{"compound": "LiRbNa2S2", "space_group": "P4mm", "method": "WC", "calculated band gap [eV]": 2.0}